Calculated properties

formula & space group & system & functional & field gradient Vzz at O [10²¹ V/m²] & asymmetry η of the gradient at O & quadrupole coupling of ¹⁷O [MHz] & frequency of ¹⁷O's highest NQR line [MHz] \\
\hline
Co$_3$Li$_7$O$_{10}$ & C2/m & element: O & r²SCAN+U & -11.68 & 0.48 & 7.23 & 2.08 \\